First-principles data

At the HSE06 level, the N 1s core level of Ca3TaN3 [Cmcm] shows a binding energy from the valence band top of 394.97 eV.
According to r2SCAN, Ba2CePtO6 [No. 225] has a highest phonon frequency of 724 cm-1, a mean phonon frequency of 284 cm-1, a Debye temperature of the mean phonon frequency of 545 K, a widest phonon gap of 155 cm-1, a zero point energy of 52.8 meV/atom and an isochoric specific heat at 298 K of 0.293 J/(g K).
At the r2SCAN level, Sc2GeTe4 [No. 12] shows a Frohlich binding (hole) of 19 meV and a Frohlich binding (electron) of 14 meV.
At the r2SCAN level, wurtzite GaAs [P63mc] (remark: signs depend on the cell's orientation) shows an electrons' part of the Pockels coefficient (r33) of -3.70 pm/V, an electrons' part of the Pockels coefficient (r51) of 1.12 pm/V and an electrons' part of the Pockels coefficient (r13) of 1.17 pm/V.
According to r2SCAN, Gd2W3O12 [C2/c] (at 300 K) has a lattice thermal conductivity of 1.9 W/(m K), an isotopically pure lattice thermal conductivity of 1.9 W/(m K), a lattice thermal conductivity in 100 nm grains of 1.6 W/(m K), a lattice thermal diffusivity of 0.87 mm²/s, an isochoric heat capacity of 2.22 MJ/(m³ K) and a heat capacity weighted anharmonic linewidth percent of frequency of 2.7.
At the HSE06 with spin–orbit coupling level, hole transport in rocksalt lead selenide shows a Seebeck coefficient at 300 K (doping 1e+18 per cm³) of 249 μV/K, a Seebeck coefficient at 300 K (doping 1e+19 per cm³) of 115 μV/K and a Seebeck coefficient at 300 K (doping 1e+20 per cm³) of 53 μV/K.
According to r2SCAN, CsNdO2 [No. 194] has a static dielectric constant of 18.7.
At the r²SCAN with spin–orbit coupling level, conduction electrons in alpha-aluminum phosphate shows a Seebeck coefficient at 900 K (doping 1e+18 per cm³) of -549 μV/K, a Seebeck coefficient at 900 K (doping 1e+19 per cm³) of -352 μV/K and a Seebeck coefficient at 900 K (doping 1e+20 per cm³) of -168 μV/K.